an extra Mo atom in amorphous Al3O3N, charge +2, mean over cells
functional: r²SCAN
remark: a learned potential made the glass
Bader charge of Mo at the start of migration: 1.27 e
net spin moment at the start of migration: 4 μB
NN distance of Mo (initial state, IS, of the migration path): 2.14 Å
deformation energy of the glass, initial site of the hop: 3.25 eV